Calculations on interstitial As in 3C-SiC in F-43m (charge +5) with PBEsol (partly with r2SCAN force constants) + T-matrix (remark: not checked against measurements; the defect's scattering is probably a little low; a charged defect's resonance can depend on the cell's size) yield a lowest resonant phonon-scattering frequency (sharp or broad, from the scattering phase shifts) of 4.8 THz.